DFT results

r²SCAN+rVV10 run on (2×1)-reconstructed Si(100) surface with one Si–NH₂ and one Si–H per dimer, all Si–NH₂ on the same side of the row, C atom (bonded to 3 H and Al; one of 2 alike) of intact adsorbed AlMe2(OiPr), coverage 0.85 per nm² finished: smallest bonded C–H distance = 1.09 Å, largest bonded C–H distance = 1.10 Å, d_C-Al = 1.97 Å, height h above the top non-H atom of the adsorbate-free slab = 2.6 Å
r²SCAN+rVV10 run on clean AlN(101̄0) surface, C atom (bonded to 2 H, C and Ga; one of 2 alike) of intact adsorbed GaEt3, coverage 1.08 per nm² (remark: at best metastable, as a reacted form is lower) finished: smallest bonded C–H distance = 1.09 Å, largest bonded C–H distance = 1.10 Å, carbon–carbon bond length = 1.53 Å, d_C-Ga = 1.99 Å, height h above the top non-H atom of the adsorbate-free slab = 2.8 Å